compound, symmetry, method, calculated energy separation between the highest filled and lowest empty states [eV]
Ag2BiO3, #34, HSE06, 1.603